Calculated properties

According to r²SCAN, TiCu2 (P6/mmm) has a basal-plane ρλ of 10.81 10⁻¹⁶ Ω m² and a bulk resistivity × MFP, c direction of 6.298 10⁻¹⁶ Ω m². At the GGA-PBEsol level, NbNiSn (P63/mmc) shows a basal-plane ρλ of 21.40 10⁻¹⁶ Ω m², a bulk resistivity × MFP, c direction of 12.92 10⁻¹⁶ Ω m², a ν (Hill average) of 0.335, a longitudinal acoustic velocity (polycrystalline average) of 5.286 km s⁻¹, an isotropic aggregate VS of 2.634 km s⁻¹ and an elastic Debye temperature θD of 349.1 K.